dissociation of [Zn(CH2N5)(H2O)5]⁺ into [Zn(CH2N5)(OH)(H2O)2], 2 H2O and H⁺ in aqueous solution, ligand, in any protonation state: 5-aminotetrazolate
functional: ωB97M-V/SMD//B3LYP-D4 with 12 explicit outer waters
remark: this method missed its lab check; the method's mean absolute error on like measurements is 1.6 log units
pKa at 25 °C: 8.6
standard Gibbs energy of reaction at 25 °C: 49.3 kJ/mol

C5H12NO2S⁺ = C5H11NO2S + H⁺ in aqueous solution, ligand, in any protonation state: L-methioninate
functional: LC-ωPBE-D3(BJ)/SMD//B3LYP-D4 with no outer waters and a literature proton hydration energy
remark: the same calculation in ωB97M-V/SMD missed its lab check; the method's mean absolute error on like measurements is 3.8 log units
pKa at 25 °C: 3.4

the aqueous equilibrium [Mo(OH)(H2O)5]²⁺ ⇌ [Mo(OH)2(H2O)4]⁺ + H⁺
functional: r²SCAN-D4/SMD//B3LYP-D4 with 12 explicit outer waters
remark: the same calculation in ωB97M-V/SMD missed its lab check; the method's mean absolute error on like measurements is 2.6 log units
pKa at 25 °C: 3.1

the aqueous equilibrium [TiO(H2O)5]²⁺ ⇌ [Ti(OH)3(H2O)3]⁺ + H⁺
functional: ωB97M-V/SMD//B3LYP-D4 with no outer waters and a literature proton hydration energy
remark: this method missed its lab check; the method's mean absolute error on like measurements is 4.1 log units
pKa at 25 °C: -5.0
standard Gibbs energy of reaction at 25 °C: -28.8 kJ/mol